According to HSE06 on r²SCAN geometries, an In atom (bonded to 6 O at 2.08 to 2.47 Å) in low-density non-crystalline InGaZnO4 (mass density 5.53 g/cm³) (undefected host, quenched structure no. 1) (remark: such values missed their lab check, which had only other elements; a learned potential made the glass) has a ¹¹⁵In NQCC (C_Q) of 190 MHz.